Computed values

| Formula | Symmetry | Functional | G [GPa] | Young's modulus (Y) [GPa] | experimental value |
|---|---|---|---|---|---|
| TaIrGe | F-43m | r2SCAN | 86 | 227 | - |
| Co | No. 225 | r2SCAN | 107 | 276 | Young's modulus = 199.7 GPa (β (fcc), 298 K); Co (P63/mmc): shear modulus = 76.5 GPa |